Within r2SCAN, polar orthorhombic (Pca2_1) Hf₀.₅Zr₀.₅O₂, Gd on 12.5% of cation sites, Ce on 6.25% of cation sites, compensating O vacancies on 3.12% of O sites (fully relaxed Hf₁₃Zr₁₃Gd₄Ce₂O₆₂ supercell, one special quasi-random structure) (remark: not checked against measurements; the polar phase is strongly distorted; a more distorted form of the stress-free polar phase is lower) is found to have an average ion-clamped dielectric constant ε_∞ of 4.88.
Y-doped ferroelectric ZrO₂ (Pca21, 12.5% cation substitution, 3.12% of O sites vacant for charge compensation) with dopants filling adjacent (001) cation planes one after another (supercell of Zr₂₈Y₄O₆₂, σ_ij = 0 for all components) was studied in r2SCAN (remark: the polar phase is strongly distorted), where its average ion-clamped dielectric constant ε_∞ equals 4.86.
Within PBEsol, In-Nb co-doped m-ZrO₂ (P21/c), 3.12 cat% In and 3.12 cat% Nb (fully relaxed Zr₃₀InNbO₆₄ supercell, one special quasi-random structure) (remark: not checked against measurements) is found to have an average ion-clamped dielectric constant ε_∞ of 5.35.
Within r2SCAN, monoclinic (P21/c) HfO2 with Be on 6.25% of the cation sites and compensating vacancies on 3.12% of the O sites (stress-free, one quasi-random Hf30Be2O62 cell) (remark: not checked against measurements) is found to have an average ion-clamped dielectric constant ε_∞ of 4.38.
Pca2₁ ZrO₂ with 6.25% Ce on the cation sites (fully relaxed Zr₃₀Ce₂O₆₄ supercell, one special quasi-random structure) was studied in r2SCAN+rVV10 (remark: not checked against measurements), where its average ion-clamped dielectric constant ε_∞ equals 5.18.
Within LDA, HfO₂ in the monoclinic P21/c phase with cation-site fractions of 12.5% La and 6.25% Ti and a compensating O-site vacancy fraction of 3.12% (fully relaxed Hf₂₆La₄Ti₂O₆₂ supercell, one special quasi-random structure) (remark: not checked against measurements) is found to have an average ion-clamped dielectric constant ε_∞ of 5.09.
Within HSE06, monoclinic (P21/c) ZrO2 with Y on 6.25% of the cation sites, Sc on 6.25% of the cation sites and compensating vacancies on 3.12% of the O sites (stress-free, one quasi-random Zr28Y2Sc2O62 cell) (remark: not checked against measurements) is found to have an average ion-clamped dielectric constant ε_∞ of 4.37.
polar orthorhombic Hf₀.₅Zr₀.₅O₂ (space group Pca2_1) with 12.5% of the cations replaced by Al and 6.25% by W (fully relaxed Hf₁₃Zr₁₃Al₄W₂O₆₄ supercell, one special quasi-random structure) was studied in PBEsol (remark: not checked against measurements), where its average ion-clamped dielectric constant ε_∞ equals 5.27.
polar orthorhombic (Pca2_1) ZrO₂, Al on 6.25% of cation sites, Gd on 6.25% of cation sites, compensating O vacancies on 3.12% of O sites (fully relaxed Zr₂₈Al₂Gd₂O₆₂ supercell, one special quasi-random structure) was studied in r2SCAN (remark: not checked against measurements; a more distorted form of the stress-free polar phase is lower), where its average ion-clamped dielectric constant ε_∞ equals 4.82.
monoclinic P21/c Hf₀.₅Zr₀.₅O₂ with 6.25% cation-site B doping and 1.56% of O sites vacant for charge compensation (fully relaxed Hf₁₅Zr₁₅B₂O₆₃ supercell, one special quasi-random structure) was studied in r2SCAN+rVV10 (remark: not checked against measurements), where its average ion-clamped dielectric constant ε_∞ equals 4.57.
Within r2SCAN, tetragonal (P42/nmc) ZrO2 with Sr on 3.12% of the cation sites and compensating vacancies on 1.56% of the O sites (clamped to the polar phase's (111) plane at +3% biaxial strain, in its own lowest orientation, one quasi-random Zr31SrO63 cell) (remark: not checked against measurements; the tetragonal cell is distorted, and is tetragonal only on average) is found to have an average ion-clamped dielectric constant ε_∞ of 4.89.
Within PBEsol, Gd/F co-substituted tetragonal HfO₂ of space group P42/nmc, with Gd on 6.25% of cation sites and F on 3.12% of anion sites (fully relaxed Hf₃₀Gd₂O₆₂F₂ supercell, one special quasi-random structure) (remark: not checked against measurements; the tetragonal cell is distorted, and is tetragonal only on average) is found to have an average ion-clamped dielectric constant ε_∞ of 5.04.
Pca2_1 ZrO₂:Ce (6.25% of cation sites) with the dopants placed in successive adjacent cation planes perpendicular to the polar phase's c axis (supercell of Zr₃₀Ce₂O₆₄, σ_ij = 0 for all components) was studied in LDA (remark: not checked against measurements), where its average ion-clamped dielectric constant ε_∞ equals 5.65.
aluminum-doped tetragonal HfO₂ (space group P42/nmc) with Al on 6.25% of its cation sites and compensating vacancies on 1.56% of its O sites (in-plane lattice fixed to the polar phase's (111) plane at 0% biaxial strain, most stable orientation of this phase, one Hf₃₀Al₂O₆₃ special quasirandom structure) was studied in r2SCAN+rVV10 (remark: not checked against measurements; the tetragonal cell is distorted, and is tetragonal only on average), where its average ion-clamped dielectric constant ε_∞ equals 4.62.
Within LDA, monoclinic ZrO₂, space group P21/c, with C substituted on 6.25% of the cation sublattice (fully relaxed Zr₃₀C₂O₆₄ supercell, one special quasi-random structure) (remark: not checked against measurements) is found to have an average ion-clamped dielectric constant ε_∞ of 5.10.
polar orthorhombic ZrO₂ (space group 29) with cation-site Sc at 18.8% and compensating O vacancies on 4.69% of the O sublattice (fully relaxed Zr₂₆Sc₆O₆₁ supercell, one special quasi-random structure) was studied in r2SCAN+rVV10 (remark: not checked against measurements; a more distorted form of the stress-free polar phase is lower), where its average ion-clamped dielectric constant ε_∞ equals 4.90.